Calculated properties

According to r²SCAN+D3(BJ), LaRu2Si2N (space group I4/mmm) has a near-Fermi-level density of states (DOS, window half-width ≈ 0.2 eV) of 0.242 states/eV per atom.

According to DFT-r2SCAN, RuCuAl2 (space group #186) (remark: doubtful) has a near-Fermi-level density of states (DOS, window half-width ≈ 0.2 eV) of 0.426 states/eV per atom.

According to DFT-PBEsol, Zr3RuPd2Al3 (space group #189) has a near-Fermi-level density of states (DOS, window half-width ≈ 0.2 eV) of 0.809 states/eV per atom, a Hill-averaged shear modulus G_H of 31.00 GPa, a VRH-averaged elastic modulus E of 86.91 GPa, an elastic stiffness c11 of 174.6 GPa, an elastic stiffness c12 of 144.9 GPa and an elastic stiffness c13 of 121.5 GPa.

At the WC level, MoPt2Cu (space group Pmmm) shows a near-Fermi-level density of states (DOS, window half-width ≈ 0.2 eV) of 0.754 states/eV per atom and a ⟨v_F⟩ of 4.350 10⁵ m/s.